First-principles data

| compound | space group | case | functional | remark | result |
|---|---|---|---|---|---|
| diamond-cubic germanium | Fd-3m | substitutional Hg atom, at the measured lattice, charge -1, spin 1/2, about Cs symmetry, nucleus: Ge with 3 Ge at 2.42 to 2.44 Å and 1 Hg at 2.59 Å, with the most spin | DD-PBE0 on HSE06 geometries | probably depends on the cell's size; sensitive to the k-mesh; the isotropic part lacks core polarization | ⁷³Ge isotropic HF parameter a -28.3 MHz; b(⁷³Ge) (hyperfine tensor with A∥ = a + 2b) -9.02 MHz |
| platinum (Pt) | Fm-3m | substrate-free layer, 0.68 nm thick, parallel to the (111) plane, 3 atomic layers, with 7.5 F atoms/nm² adsorbed in an ordered layer on the top face, 300 K, current along [1-21] | PBEsol + non-self-consistent spin-orbit coupling | not checked against measurements | G_ball/W (ΔEF = -0.2 eV) 11.9 G₀/nm; G_ball/W (ΔEF = -0.1 eV) 12.7 G₀/nm; G_ball/W (ΔEF = +0.1 eV) 11.1 G₀/nm; G_ball/W (ΔEF = +0.2 eV) 10.7 G₀/nm |
| cubic Y2O3 | Ia-3 | interstitial Co | HSE06 hybrid DFT | a lower state may be missing; less sure for a partly filled d or f shell; the host's gap may be too narrow; this method missed its lab check | (3+/2+) defect level above the top of the valence band 0.66 eV; (3+/2+) defect level below the bottom of the conduction band 4.99 eV; (2+/+) defect level above the top of the valence band 2.80 eV; (2+/+) defect level below the bottom of the conduction band 2.86 eV |
| InAs(110) (clean surface) | - | C atom (in C2H5Zn; bonded to 2 H, C and Zn) of the adsorbed product of the step ZnEt2 → ZnEt* + Et*, coverage 0.64 per nm² | r2SCAN ΔSCF on r2SCAN+rVV10 geometries | its lab check passed, but had no case like this; the product may have lower forms | EB(C 1s) (adsorbate-free surface E_vac = 0, calibrated to one experimental line) 288.59 eV |
| surface reaction Si2Cl6* → SiCl2SiCl3* + Cl* over Si-terminated NiSi2(111) with a preadsorbed Cl density of 7.8 per nm² | - | 1.15 nm² cell | harmonic transition-state theory on rev-vdW-DF2 | this method missed its lab check on clean surfaces' barriers; the surface itself rearranges; the layer rearranges into a higher form than its reference, and a lower one may exist; the saddle is mainly another motion than the bond's breaking; may be too fast, as any rise to the separated fragments isn't counted | base-10 logarithm of the forward reaction rate constant in s⁻¹ at 200 °C -20.0; base-10 logarithm of the forward reaction rate constant in s⁻¹ at 300 °C -14.4; base-10 logarithm of the forward reaction rate constant in s⁻¹ at 400 °C -10.4; log10(reaction probability per collision from the gas) at 300 °C, site blocking by the layer ignored -28.9 |
| zircon-type ZrSiO4 | - | Li dopant on a Zr site | HSE06 hybrid DFT | - | highest thermodynamically stable charge state 1 e; lowest stable charge state q -3 e |
| tellurium at the coincidence-lattice interface of copper (111) with the (0001) face of β-phase Si3N4 | - | one solute atom per 0.50 nm², matched at 9:1 surface cells, rotated by 0°, Si3N4 strained by -0.3% and -0.3% | r2SCAN meta-GGA | not checked against measurements; an idealized interface, with no sites tried inside the Si3N4; the conductor would break within itself first; the fracture surfaces are metastable | fracture-surface segregation energy of a solute in Cu, from a bulk substitutional site to the Cu fracture surface, negative if bound -3.19 eV |
| F at the Σ3 (111)[1-10] symmetric tilt grain boundary (coherent twin) in fcc Ir | - | substituting for Ir, 1.3 solute atoms per nm² | PBEsol+SOC + Landauer transport | the same calculation in r2SCAN missed its lab check on pure metals' clean boundaries; may not be converged | solute contribution to the specific grain boundary resistance 0.131 fΩ m²; resistance–area product (RA) 0.269 fΩ m²; 1 − T̄ (T̄ = mean electron transmission probability) 32.8 %; specific Landauer conductance (per unit area) 1.219 ×10¹⁵ S/m² |
| shorted capacitor of wurtzite AlN (0001) on Pt(111) and under Ti-ended TiN(111) | - | 8 cation planes thick, fcc Pt and rock-salt TiN strained to fit the film, abrupt single-domain model, polarized toward the top interface | HSE06 band edges on the r2SCAN+rVV10 line-up | this method missed its lab check; an electrode reconstructed | electron Schottky barrier height with polarization pointing away from the interface 3.55 eV; conduction-band offset from the electrode Fermi level (P toward the interface) 2.67 eV; hole Schottky barrier height with polarization pointing away from the interface 2.09 eV; hole barrier height for polarization directed toward the interface 2.98 eV |
| gaseous Al2(C8H15N2)2(Et)4 in the saturated vapor over solid Al2(C8H15N2)2(Et)4 (C8H15N2 has SMILES CCC(C)N=C1CCC[N-]1) | - | molecular crystal, space group P21/c, 2 formula units per primitive cell | r2SCAN+rVV10//rev-vdW-DF2 | the same calculation in rev-vdW-DF2 missed its lab check on differences between like compounds; melting and decomposition are ignored | equilibrium mole fraction at the temperature corresponding to a vapor pressure of 1 mmHg 0.00026 |
| Si32C16O48H32 supercell representing OSG (SiCOH) with one CH2 bridge per three oxygen bridges | - | reaction Si-C + HBr → Si-Br + H-C of one molecule with one Si-C bond, at one 1.87 Å bond picked for a low transition state, with the attacked Si bonded to 2 O and 2 C, and the leaving C to 2 H and 2 Si at angles of 108°, 108° and 120° to the bond | PBE0-D3(BJ) on r2SCAN+rVV10 geometries | barely checked against measurements; the glass is a bond-switching model; probably about 0.2 eV too low, to judge by coupled cluster on molecules | E(TS) − E(free molecule) − E(empty glass) 0.98 eV; Ea (from the molecule's lowest state next to the bond) 1.18 eV |
| reaction Co(acac)3* → Co(acac)2* + acac* on Si-terminated CoSi2(111) precovered with 6.1 H per nm² | - | 1.49 nm² cell, acac: acetylacetonate | harmonic transition-state theory on rev-vdW-DF2 | this method missed its lab check on clean surfaces' barriers; DFT didn't follow the whole path; may be too fast, as any rise to the separated fragments isn't counted | base-10 logarithm of the forward reaction rate constant in s⁻¹ at 200 °C 4.4; base-10 logarithm of the forward reaction rate constant in s⁻¹ at 300 °C 6.1; base-10 logarithm of the forward reaction rate constant in s⁻¹ at 400 °C 7.4; log10(reaction probability per collision from the gas) at 300 °C, site blocking by the layer ignored -9.2 |
| reactant complex of the gas-phase reaction Ru(dmbd)(CO)2 + Si(CH3)(OSiH3)3 → Ru(Si(OSiH3)3)(dmbd)(CH3)(CO)2 | - | singlet; second reactant: a molecular model of a methyl; surface modeled: a low-k organosilicate; dmbd: 2,3-dimethylbutadiene | PBE0-D3(BJ)//ωB97X-D3(BJ) | not checked against measurements | ΔH_298 with respect to the isolated reactants -129.9 kJ mol⁻¹ |
| surface reaction MoCl5* → MoCl4* + Cl* on silicon-terminated Mo3Si(110) precovered with 3.0 N(CH3)2/nm² | - | 1.35 nm² cell | harmonic transition-state theory on RPBE//rev-vdW-DF2 | the layer rearranges into a higher form than its reference, and a lower one may exist; may be too fast, as any rise to the separated fragments isn't counted | base-10 logarithm of the forward reaction rate constant in s⁻¹ at 200 °C 10.0; base-10 logarithm of the forward reaction rate constant in s⁻¹ at 300 °C 10.5; base-10 logarithm of the forward reaction rate constant in s⁻¹ at 400 °C 10.8; log10(reaction probability per collision from the gas) at 300 °C, site blocking by the layer ignored -4.1 |
| ZrO2 | Pca21 | polar orthorhombic structure, axes b < c < a, in tension along [100], other stresses relaxed | RPBE | the same calculation in r2SCAN missed its lab check; the functionals may not fail in the same way; the crystal gives way abruptly | tensile σ_ideal (first true-stress peak) 2.28 GPa |
| corundum (alumina) | - | La dopant on an Al site complexed with a Ga dopant on an Al site, charge -2, atom: Ga with 6 O at 2.06 to 2.51 Å, part of the defect | r2SCAN meta-GGA | - | ground-state q_Bader(Ga) 0.81 e |